Calculated properties

Calculations on an intermediate in the gas-phase exchange of ligands between TaH₂F₃ and BH₃ to give TaH₃F₂ and BH₂F (singlet, with both the old and the new bonds) with ωB97X-D3(BJ) yield a tantalum–fluorine distance for the bond that the reaction cleaves of 2.24 Å, a tantalum-fluorine bond order from Mayer analysis for the bond that the reaction breaks of 0.31, a boron–hydrogen distance for the bond that the reaction cleaves of 1.29 Å, a boron-hydrogen bond order from Mayer analysis for the bond that the reaction breaks of 0.61, a Ta–H separation for the bond created by the reaction of 2.01 Å and a Mayer bond index of the Ta-H bond that the reaction creates of 0.35.